Calculated properties

Within HSE06 hybrid DFT, Ba1 Br6 Rb1 Sc1 (P2₁, no. 4) is found to have a theoretical min. direct gap of 4.67 eV.
N2 Te1 Zr2 (P6₃/mmc, no. 194) (temperature: 300) was studied in Boltzmann equation in PET-MAD, on a structure that the potential relaxed and DFT didn't, where its fractional contribution of the wave-like channel to κ_ph at room temperature from the BTE using a machine-learning potential (MLP) equals 1 %, its relative contribution of four-phonon processes to the scattering of heat-carrying modes at room temperature, from the Boltzmann transport equation with a machine-learned potential equals 5 % and its phonon MFP at 50% of cumulative κ_L at room temperature from the Boltzmann transport equation with an MLIP equals 35.1 nm.
Cl7 Cs2 Cu1 (I4/mmm, no. 139) was studied in HSE06 hybrid DFT, where its theoretical min. direct gap equals 1.77 eV.
Ca2Mg3Cd (P63/mmc) was studied in r2SCAN meta-GGA, where its E_form equals -0.22 eV/atom.
BaMgPF (P4/nmm) was studied in r2SCAN meta-GGA, where its net magnetic moment μ equals 0.00 Bohr magnetons per atom.
Within the Bethe-Salpeter equation (on r²SCAN's bands), Br3 Hg2 S1 Si1 (P1̄, no. 2) is found to have an E_b^BSE (lowest singlet exciton) of 0.330 eV, an E(first bright exciton) − E(S_1) of 0.000 meV, an offset above S_1 of the lowest singlet exciton that is not optically dark of 0.000 meV and an E(S_1) − E(T_1) of 647.4 meV.
Within phonons alone in r²SCAN, at 300 K, As1 Te1 Y2 (R3̄m, no. 166) is found to have an electronic mean free path ℓ at room temperature calculated with r²SCAN of 8.4 nm.
Al4 Ni1 Y1 (Cmcm, no. 63) was studied in a sum over the Fermi surface (r²SCAN on LDA's structure, without spin-orbit coupling), where its mean plasma energy ħω_p equals 4.46 eV, its minimum plasma frequency over all directions equals 3.00 eV, its highest Drude plasma frequency along any direction equals 5.18 eV, its rms Fermi velocity equals 6.17 10⁵ m/s, its ρλ product equals 16.3 10⁻¹⁶ Ω m² and its ρλ along the best axis equals 12.2 10⁻¹⁶ Ω m².
Within r²SCAN, of the electrons alone, at long wavelengths, Bi1 Br3 (P2₁/c, no. 14) is found to have a birefringence Δn of 0.388 and an optical index n of 2.229.
Within r2SCAN meta-GGA, I2 Zn1 (I4̄2d, no. 122) is found to have a r2SCAN electronic dielectric constant of 4.27.
Hg2 O12 S3 Zn2 (C2/c, no. 15) was studied in r²SCAN+rVV10, where its E_form equals -1.39 eV/atom.
Within rev-vdW-DF2, Br8 Pb1 Sc2 (P2, no. 3) is found to have a net magnetic moment μ of 0.00 Bohr magnetons per atom.
Cu1 O1 Rb1 (Cmcm, no. 63) was studied in HSE06 with spin-orbit coupling, where its theoretical E_g equals 2.24 eV.
Within r2SCAN meta-GGA, Dy1 Na1 O6 Ti2 (Pmn2₁, no. 31) (remark: without LO-TO splitting) is found to have a highest optical phonon frequency at Γ of 807 1/cm.
Within r²SCAN+rVV10, HgIBr (Cc) is found to have a density of 6.20 g/cm^3, a signed distance to the hull of all other phases (positive above) of 27 meV atom⁻¹ and an E_coh per atom of 1.64 eV/atom.
Within r2SCAN meta-GGA, Zn2GeO4 (P4122) is found to have an E_form of -1.75 eV/atom.